Simulation summary

Task: estimate the optPBE-vdW result for BeCu2PbTe4 [Ama2].
Answer: computed bandgap 0.00 eV

Task: estimate the TPSSh result for Ge2SnS2Te [P-3m1] (remark: doubtful: the gap is so narrow that the bands may be crossed or inverted).
Answer: computed bandgap 0.13 eV

Task: estimate the TASK result for Al4B3P7 [Imm2] (on the lattice of Al4B3As7).
Answer: computed bandgap 1.71 eV

Q: What does WC give for Sc4PtNi2Sn [R-3m]?
A: The computed bandgap is 0.00 eV.

Task: estimate the EV93 result for Co2NiPd [P21/m].
Answer: computed bandgap 0.00 eV

Task: estimate the HSE06 result for rhombohedral Sb$_2$S$_3$ [R$\bar{3}$c] (remark: doubtful: it relaxed to a cell whose proportions differ from the given one's by over 8%).
Answer: computed bandgap 1.94 eV
When Sb2S3 (orthorhombic) is measured, the band gap is 1.7 eV (0 K, approximate).

Q: What does DD-RSH-CAM give for LiAg2Cl3 [Cmcm]?
A: The computed bandgap is 3.95 eV.

Task: estimate the SOGGA result for orthorhombic VPd$_5$ [Cmmm] (-2.4% isotropic strain within the (100) plane).
Answer: computed bandgap 0.00 eV

Q: What does HISS give for triclinic C$_4$H$_5$N$_3$O$_5$ [P$\bar{1}$] (at a pressure of 2 GPa)?
A: The computed bandgap is 3.86 eV.

Task: estimate the HSE06 result for Heusler MnFe$_2$Si (-2% isotropic strain within the (001) plane).
Answer: computed bandgap 0.00 eV

Q: What does PBEsol give for trigonal PtSn$_2$Ta$_2$S$_{10}$ [P$\bar{3}$m1]?
A: The computed bandgap is 0.00 eV.

Q: What does r2SCAN+D3(BJ) give for trigonal In$_5$AlP$_3$Sb$_3$ [P3m1]?
A: The computed bandgap is 0.00 eV.